Computed values

crystal; space group; functional; calculated E_g^dir − E_g (optimally tuned hybrid) [eV]
Cs2PbCl6; Fm-3m; an optimally tuned hybrid (PBE-based, with a spin-orbit correction); 0.00